Q: What does transition-state theory on ωB97M-V//r2SCAN+rVV10 give for tetrakis(dimethylamido)hafnium adsorbed on a full inhibitor layer of bis(dimethylamino)dimethylsilane (bound by SiMe2(NMe2)2 + H* → SiC4H12N* + C2H7N; 1.8 per nm²) on amorphous Al2O3 with 7.2 OH per nm² (1.11 nm² cell, gas at 10 Pa) (remark: not checked against measurements; one patch of a glass that a learned potential made; the slab has a lower form; with estimated vibrations)?
A: The base-10 logarithm of the equilibrium fractional coverage of the intact adsorbate at 250 °C, without reactions is -9.2.

Task: estimate the rev-vdW-DF2//r2SCAN+rVV10 result for the reaction O-H* + SiH4 → O-SiH3* + H2 on amorphous HfO2 with 6.7 OH per nm² (1.19 nm² cell) (remark: not checked against measurements; one patch of a glass that a learned potential made).
Answer: final-state energy with products adsorbed, relative to reactants at infinite separation -0.48 eV, reaction energy including product desorption, relative to the separated reactants -0.41 eV and energy required to desorb the gaseous product 0.07 eV

Q: What does detailed balance with unit sticking on r2SCAN+rVV10//rev-vdW-DF2 give for TaF₄/Al₃Ta(110) (Al-terminated) (remark: the same calculation in rev-vdW-DF2 missed its lab check on binding energies)?
A: The log10 of the desorption rate constant in s⁻¹ at 200 °C is -16.5, the log10 of the desorption rate constant in s⁻¹ at 300 °C is -10.5 and the log10 of the desorption rate constant in s⁻¹ at 400 °C is -6.4.

Task: estimate the RPBE//rev-vdW-DF2 result for Ru–C₂H₄ bond cleavage in adsorbed Ru(C₂H₄), giving Ru* + C₂H₄*, on Ru(101̄1) (remark: this method puts whole depositions too far uphill).
Answer: ΔE of reaction with adsorbates at infinite separation 0.25 eV

Task: estimate the scalar-relativistic PBE0 result for an isolated pair of neutral Ca and Cu atoms (lowest electronic state found, relative to the separate atoms) (remark: not checked against measurements).
Answer: interaction energy ΔE_int at 0.5 Å 1080.0 eV, interaction energy ΔE_int at 0.6 Å 562.4 eV, interaction energy ΔE_int at 0.7 Å 311.0 eV, interaction energy ΔE_int at 0.8 Å 184.1 eV, interaction energy ΔE_int at 0.9 Å 114.6 eV and interaction energy ΔE_int at 1 Å 72.84 eV

Task: estimate the HSE06-D3(BJ)//r2SCAN+rVV10 result for the reaction ZrH* + F* + SiH4(g) → ZrH2* + SiH3F(g) at a top Zr atom (originally bonded to already come out onto the surface, 6.4 Å from its site, and has 6 F) on fluorinated (1̄11) surface of monoclinic ZrO₂ with 18.0 F atoms per nm² (reconstructed surface, 1.33 nm² cell) (remark: not checked against measurements; includes a rearrangement of the surface; the surface has many rebuilt forms, and lower ones may exist; the surface is metastable, as it has a lower form).
Answer: energy of reaction for ligand uptake 0.60 eV

Q: What does PBEsol on r2SCAN+rVV10 geometries give for an isolated slab with 6 metal-atom layers built from bulk ferroelectric Pca21 ZrO₂ in the (001) orientation (polar c axis, 2 H₂O adsorbed on each surface per 27 Å² cell, surfaces labeled by the as-cut polarization) (remark: not checked against measurements; the film left that phase as it relaxed, and what it became depends on the search; sensitive to the arrangement of H)?
A: The electron potential energy in vacuum outside the positive polar surface minus that outside the negative one is -0.34 eV.

Q: What does r2SCAN+rVV10 give for CaTiO₃ perovskite ((001)-oriented film under -2% biaxial strain, space group Pm, pseudocubic axes with a ≤ b) (remark: not checked against measurements; the cell is polar, so this may be a frozen ferroelectric's response)?
A: The ionic contribution to the polarization based on formal charges is 13.7 μC/cm2.

Task: estimate the ωB97X-D3(BJ) result for gaseous SnCl3(NH2)⁻ (doublet, anion of: amidotrichlorotin).
Answer: zero-point vibrational energy 0.767 eV, smallest harmonic wavenumber 56 cm⁻¹ and highest harmonic vibrational frequency 3638 cm⁻¹

Task: estimate the DD-RSH-CAM result for the point defect Moᵢ in ordered InAs₀.₂₅P₀.₇₅ (space group P4̄3m) (ordered alloy) (remark: a lower state may be missing; less sure for a partly filled d or f shell; a charge may not be stable; this method missed its lab check).
Answer: (+2/+1) charge transition level above the VBM 0.87 eV, (+2/+1) charge transition level below the CBM 0.30 eV, (+1/0) charge transition level above the VBM 0.96 eV and (+1/0) charge transition level below the CBM 0.22 eV

Q: What does r2SCAN give for the inversion domain boundary of the type IDB* on (10-10) in ZnS (space group P63mc) (after sliding sideways from the ideal structure, repeated every 30 Å) (remark: not checked against measurements; a shift away from the gap comes only from the repetition)?
A: The calculated band-gap shrinkage is -0.016 eV, the valence band maximum relative to that of the perfect crystal is -0.001 eV and the conduction band offset relative to the perfect crystal (positive upward) is 0.016 eV.

Q: What does r2SCAN give for wurtzite GaN alloyed with In at 8.33% of the cation sites ((0001) film, ε_xx = ε_yy = -2%, single SQS cell (Ga₄₄In₄N₄₈), single ferroelectric domain) (remark: not checked against measurements)?
A: The piezoelectric coefficient e33 is 0.56 C/m2, the piezoelectric coefficient e31 is -0.63 C/m2, the piezoelectric coefficient e15 is -0.41 C/m2 and the substrate-clamped piezoelectric coefficient (e31,f) is -0.77 C/m2.

Q: What does r2SCAN-D4//ωB97X-D3(BJ) give for Au⁺ production in the gas phase through e⁻ + AuF → Au⁺ + F + 2e⁻ (remark: not checked against measurements)?
A: The thermodynamic energy threshold E_thr at 0 K is 12.75 eV.

Q: What does ωB97M-V//ωB97X-D3(BJ) give for gaseous RuBr2(CO) (name: dibromo(carbonyl)ruthenium) (remark: not checked against measurements; a ground state's spin is unsure)?
A: The first adiabatic ionization energy is 9.07 eV.

Task: estimate the r2SCAN+rVV10//rev-vdW-DF2 result for SiH2N(CH3)2 adsorbed on Mo(110) (remark: the same calculation in rev-vdW-DF2 missed its lab check).
Answer: reaction energy of formation from gaseous CH₄, NH₃, SiH₄ and H₂ -0.99 eV

Task: estimate the LAK on r2SCAN geometries result for an O atom (bonded to 1 In and 3 Zn; 3.22 Å from the defect) at an O vacancy (charge +2; the missing O was bonded to 3 In and 1 Zn; nearest metals In at 2.1 Å, In at 2.2 Å, Zn at 2.3 Å, In at 2.7 Å and Zn at 3.2 Å) in amorphous In-Zn oxide (In:Zn = 2:1) (remark: such values missed their lab check; a learned potential made the glass; includes a lasting rearrangement of the glass; the sign means little, as η is near 1).
Answer: ¹⁷O quadrupole coupling C_Q (eQV_zz/h) -2.04 MHz

Task: estimate the scalar-relativistic r2SCAN result for an isolated pair of neutral K and Se atoms (lowest electronic state found).
Answer: energy spacing of the two most stable electronic configurations identified at an interatomic distance of 0.7 Å 0.85 eV, energy spacing of the two most stable electronic configurations identified at an interatomic distance of 0.8 Å 0.59 eV, energy spacing of the two most stable electronic configurations identified at an interatomic distance of 1 Å 0.59 eV, energy spacing of the two most stable electronic configurations identified at an interatomic distance of 1.1 Å 0.34 eV, energy spacing of the two most stable electronic configurations identified at an interatomic distance of 1.2 Å 0.96 eV and energy spacing of the two most stable electronic configurations identified at an interatomic distance of 2.2 Å 0.83 eV

Q: What does rev-vdW-DF2 give for monolayer WSe₂ with an adsorbed Ni_2 cluster (most stable structure located, not reacted with the substrate) (remark: the same calculation in r2SCAN+rVV10 missed its lab check; an atom lies within the surface; the program warned about an electronic state; the flat form isn't level)?
A: The energy released per atom on forming the adsorbed cluster from free gas-phase atoms (positive if exothermic) is 2.79 eV.

Q: What does HSE06 on r2SCAN geometries give for a Ga atom (bonded to 5 O at 1.84 to 2.11 Å) in amorphous InGaZnO4 (cooled at 270 K/ps) (defect-free, quenched sample 4) (remark: such values missed their lab check; a learned potential made the glass)?
A: The ⁷¹Ga C_Q is -20.0 MHz.

Task: estimate the optB88-vdW//r2SCAN+rVV10 result for tetrakis(tert-butoxo)hafnium adsorbed on a full inhibitor layer of acetic acid (bound by AcOH + NH2* → C2H3O2* + NH3; 4.3 per nm²), less one molecule per cell, on NH₂/NH-terminated amorphous Si₃N₄ (4.3 NH₂/nm², 4.3 NH/nm²) (1.16 nm² supercell) (remark: not checked against measurements; crowded by its periodic images; one patch of a glass that a learned potential made; the slab has a lower form).
Answer: ΔE_ads for the molecularly adsorbed state (negative = stable) -1.59 eV

Task: estimate the LC-ωPBE-D3(BJ)/SMD//B3LYP-D4 result for the formation of SBr(GeH₃) and GeH₂Br(OH) from Br₂ and S(GeH₃)(GeH₂OH) in aqueous solution (pure water as a continuum only, non-dissociated solutes at 1 mol/L) (remark: checked against only a few measurements).
Answer: change in Gibbs energy on reaction at 25 °C -71.2 kJ mol⁻¹

Task: estimate the optB88-vdW//rev-vdW-DF2 result for the (101̄1) surface of Ni₂Al₃ (space group P3̄m1) (outer planes as cut: Ni/Ni/Al/Al2 at depths of 0.0/0.1/1.4/1.5 Å, axes: 4.0 × 4.0 × 4.9 Å) (remark: not checked against measurements).
Answer: surface energy per unit area (at mid-range chemical potentials) 2.84 J/m2

Task: estimate the PBEsol result for pseudomorphic Al on bare cubic TaN(100) (remark: the same calculation in r2SCAN+rVV10 missed its lab check on wetting; a layer relaxed to another structure in this method; a form with a torn or sheared substrate is lower; a soft, vacancy-free slab, unlike the real crystal; the slab's layers can slide, which moves energies by 0.2 eV).
Answer: energy change per atom on transferring metal from its unstrained bulk to monolayer 3 0.14 eV

Q: What does HSE06 on r2SCAN geometries give for a Zn atom (bonded to 4 O at 1.90 to 2.10 Å) in a-In–Ga–Zn–O with cation ratio In:Ga:Zn = 1:3:2 (undefected host, quenched structure no. 3) (remark: such values missed their lab check; a learned potential made the glass)?
A: The zinc-67 quadrupolar coupling C_Q is 15.3 MHz.